DFT results

a-In-Zn-O (cation ratio In:Zn = 2:1), In atom (neighbours O at 2.08, 2.12, 2.13, 2.19 and 2.28 Å; nearest metal In at 3.29 Å; 4.27 Å from the defect) at an O vacancy with one H 2.6 Å away (charge 0; as H on metal; the missing O was bonded to 3 In and 1 Zn; the metals nearest to the vacant site are In at 1.8 Å, Zn at 1.9 Å, In at 2.2 Å, In at 2.7 Å and In at 3.4 Å) / r²SCAN (remark: a learned potential made the glass; the structure isn't a minimum in HSE06; it may ionize in a larger cell; this form is never the stable one in HSE06) / s contribution to the local spin moment in the PAW sphere: 0.004 electrons / atomic p spin population (PAW sphere): 0.001 electrons / l = 2 spin population in the atom's PAW augmentation sphere: 0.000 electrons
originally pristine α-quartz SiO₂(0001) siloxane surface that has adsorbed 2.8 HF per square nanometer, removal of one surface atom as H2O(g), cell area 1.44 nm² / r²SCAN+rVV10 (remark: not checked against measurements; a rebuilt layer, which a real surface needn't reach; an upper bound) / energy cost of removal at the easiest site found, with any ligands abstracted from the surface: 1.94 eV
TiAlN2 in I41/amd, Ir on Ti's site, an ordered alloy / r²SCAN / Bader charge on Ir: 1.04 e / Ir site moment, m(Ir): 0 μ_B / defect relaxation volume: 1.4 Å³ / minimum Ir-N distance: 2.10 angstrom
CH₃CH(CH₃)OH* dissociation into CH₃CH(CH₂)OH* + H* on the Ru(0001) surface at an acac coverage of 2.5 nm⁻², 1.59 nm² cell, acac: acetylacetonate / harmonic transition-state theory on rev-vdW-DF2 (remark: this method missed its lab check on clean surfaces' barriers; any barrier to entering the layer is left out; may be too fast, as any rise to the separated fragments isn't counted) / log10 of the reactive sticking coefficient at 300 °C, neglecting site blocking by the layer: -5.2
substitutionally I-doped w-CdSe (P6₃mc), I_Se at 1.39% site fraction of the Se sublattice, 2.4×10²⁰ cm⁻³, periodically arranged neutral impurities, cell dimensions from r2SCAN+rVV10 for the undoped crystal, no spin-orbit interaction / r²SCAN (remark: not checked against measurements) / VBM energy of the doped crystal relative to the pristine VBM, after alignment at the host cores: -0.018 eV / retained spectral weight at the valence band maximum (VBM): 99 % / iodine character of the valence band edge: 0.2 % / ΔE_CBM (doped minus undoped, host cores aligned): -0.013 eV / band-unfolding weight of the CBM state: 100 % / proportion of the CBM wavefunction residing on I: 0.4 %
theta-Al₂O₃, nearest-neighbor Hf_{Al}–Mg_{Al} pair, charge -1, spin 1/2, on the Al site with 6 O at a mean 1.93 Å and the Al site with 6 O at a mean 1.93 Å, about C1 symmetry, nucleus: O with 2 Al at 1.75 to 1.82 Å and 1 Hf at 2.05 Å, 2.05 Å from the atom with the most spin / r²SCAN on HSE06 geometries / nuclear quadrupole coupling constant of ¹⁷O: -1.14 MHz / spin-up minus spin-down electron count in the atom's Voronoi cell: 0.080 electrons
BaTiO₃-based perovskite alloy with 6 Nd on the Ba sublattice and 6 Al on the Ti sublattice per 8 formula units, one quasi-random cell, stress-free, space group Ama2, pseudocubic axes a ≤ b ≤ c, single domain at 0 K and fixed strain / PBEsol (remark: the same calculation in r2SCAN+rVV10 missed its lab check; its symmetry isn't settled; one mode may be slightly unstable) / Tr(ε_static)/3: 36.8 / static dielectric constant along a: 37.4 / lower bound on the static permittivity along b: 33 / lower bound on the static permittivity along c: 33.0
amorphous InGaZnO4 of low density (5.53 g/cm³), Ga atom (bonded to 4 O; to 5 O without the defect; 2.46 Å from the defect) at an O vacancy with one H 4.3 Å away (charge +1; as H on metal; the missing O was bonded to 3 Ga and 1 Zn; the metals nearest to the vacant site are Ga at 2.1 Å, Zn at 2.2 Å, Ga at 2.4 Å, Ga at 2.5 Å and Ga at 3.1 Å) / HSE06 on r²SCAN geometries (remark: such values missed their lab check; a learned potential made the glass; the structure isn't a minimum in HSE06) / C_Q(⁷¹Ga): 12.9 MHz
breaking of the Si-O bond in a cluster model of SiO₂, SiF₃-OSi(OH)₃, on reaction with HF in the aqueous phase, plus 4 explicit H2O, etchant conc. 1 M, proceeding associatively / PBE0-D3(BJ)/SMD//B3LYP-D4 (remark: this method missed its lab check) / Gibbs free energy barrier at 25 °C (largest rise from the reactants or any preceding minimum): 29.7 kJ mol⁻¹ / base-10 logarithm of the per-bond Eyring rate in s⁻¹ at 25 °C and an etchant concentration of 1 mol L⁻¹: 7.6
β-Si₃N₄ in P6₃/m, nearest-neighbor O_{N}–Si_{N} pair, charge -1, spin 1/2, on the N site with 3 Si at a mean 1.74 Å and the N site with 3 Si at a mean 1.74 Å, about C1 symmetry, nucleus: Si with 3 N at 1.75 to 1.76 Å and 1 Si at 2.19 Å, 2.86 Å from the atom with the most spin / PBEsol on HSE06 geometries / spin-up minus spin-down electron count in the atom's Voronoi cell: 0.017 electrons
TiTaN₂ in I4₁/amd, Ge_{Ti}, alloy with ordered site occupancies / r²SCAN / Bader charge on Ge: 1.85 e / Ge site moment, m(Ge): 0 μ_B / defect relaxation volume: 2.5 Å³ / minimum Ge-N distance: 2.05 angstrom
gaseous Mo(SiBrF2)Br3 / ωB97X-D3(BJ) / μ: 2.75 D
polar orthorhombic (Pca21) ZrO2 with Nd on 6.25% of the cation sites and compensating vacancies on 1.56% of the O sites, (111) film at -2% biaxial strain, one quasi-random Zr30Nd2O63 cell, single domain, axis 1 the long one and 3 along the polarization as counted from fluorite / LDA (remark: not checked against measurements) / stiffness tensor element c11: 303 GPa / stiffness tensor element c22: 420 GPa / stiffness tensor element c33: 399 GPa / stiffness tensor element c23: 156 GPa / stiffness tensor element c13: 121 GPa / stiffness tensor element c12: 179 GPa
non-crystalline In–Ga–Zn oxide with [In]:[Ga]:[Zn] = 1:4:1, Ga atom (bonded to 3 O and 1 H; to 4 O without the defect; 1.76 Å from the defect) at an O vacancy holding one H (charge +1; as H on metal; the missing O was bonded to 1 In and 2 Ga; nearest metals Ga at 1.8 Å, Ga at 1.9 Å, In at 2.4 Å, Ga at 3.2 Å and Ga at 3.5 Å) / LAK on r²SCAN geometries (remark: such values missed their lab check; a learned potential made the glass) / C_Q(⁷¹Ga): 23.9 MHz
NiAl in Pm3̄m, Y_{Ni}, chemical potentials bounded by the elemental phases or spontaneous vacancy formation, competing compounds not considered / PBEsol on r²SCAN geometries (remark: not checked against measurements; may not be converged with the cell's size) / solution energy of Y under Ni-rich conditions, relative to bulk Y: 3.76 eV / solution energy of Y under Al-rich conditions, relative to bulk Y: 2.64 eV
(Zn, Hf) co-doped layered hexagonal GaN with 8.33% Zn and 8.33% Hf on the cation sites, layers held flat, epitaxially strained to the (0001) plane of the wurtzite phase at +2% biaxial strain, single Ga₄₀Zn₄Hf₄N₄₈ SQS / HSE06 on r²SCAN+rVV10 geometries (remark: this method missed its lab check) / calculated energy band gap (counting any defect levels): 2.6 eV
AlN(0001) with 3/4 ML of F (1 ML = one per top-layer Al atom), C atom (bonded to 2 H, O and C) of intact adsorbed EtOH, 1.00 nm⁻² coverage / r²SCAN on r²SCAN+rVV10 geometries (remark: the slab has an unscreened polarization field; a bond of the surface opens) / Bader atomic charge q(C) in the electronic ground state: 0.36 e / Bader charge of C with the core hole (hole charge included): -0.62 e / extra electrons in the adsorbate's Bader volumes with the core hole relative to the ground state (overestimate of charge transfer): 0.11
diamond cubic Si, nearest-neighbor In_{Si}–S_{Si} pair, lowest-energy configuration for each charge state / HSE06 / V_rel (q = 0): 9.8 Å³ / strain derivative of the formation energy in charge state 0 under tensile biaxial strain in the (001) plane: -76 meV/% / dE_f/dε for uniaxial stress ∥ [110] (ε > 0 in tension, q = 0, min. over orientations): -52 meV/% / strain derivative of the defect formation energy for uniaxial stress along [110] (tensile strain positive), charge state 0, maximum over defect orientations: -18 meV/%
reaction Ni(tmeda)Cl2(g) + 2 Zn(C2H5)2(g) → Ni(s) + 2 Zn(C2H5)Cl(g) + 3/2 C2H4(g) + 1/2 C2H6(g) + 2 C2H2(g) + 2 HCN(g) + 11/2 H2(g), tmeda: tetramethylethylenediamine / ωB97M-V with measured sublimation enthalpies (remark: this method missed its lab check) / ΔH(298 K) of reaction: 8.10 eV
CH₃N(CH₂)CH₂* dissociation to CH₃N(CH)CH₂* + H* at the (111) surface of platinum / rev-vdW-DF2 / C-H bond length in the transition state (breaking bond): 1.39 angstrom / magnitude of the TS imaginary frequency with the slab atoms held fixed: 653 1/cm / Q_ads^TS (Bader, net): 0.23 e / ΔZPE‡ (forward): -0.20 eV
single Hf adatom at a close-packed step on the Mo(110) surface / RPBE (remark: the same calculation in r2SCAN+rVV10 missed its lab check on metal adatoms) / atomic adsorption energy at the ascending step edge, relative to the free atom (negative if bound): -6.403 eV
wurtzite Al0.75Sc0.25N with Si on 6.25% of the cation sites and compensating vacancies on 2.08% of the cation sites, (0001) film at -3% biaxial strain, one quasi-random Al32Sc12Si3N48 cell, lowest unconstrained path found for polarization reversal in 48 formula units / HSE06 on r²SCAN+rVV10 geometries (remark: not checked against measurements) / polarization reversal barrier: 60.2 meV per formula unit
gaseous IrH(hfac)I(CO)2, hfac: hexafluoroacetylacetonate / ωB97X-D3(BJ) / μ: 3.55 D
GaAs in F4̄3m, Ge_As substitutional defect at a 30° Shockley partial with Ga core, Burgers vector 1/6⟨112⟩, line along ⟨110⟩, glide plane (111), core structure: glide set, with its core atoms paired along the line, one defect per 16.0 Å of line / HSE06 on r²SCAN geometries (remark: the same calculation in r2SCAN missed its lab check in Si; includes the potential of a charged line, which depends on the cell) / defect–dislocation interaction energy at defect charge q = -1, with attraction counted as positive: 0.07 eV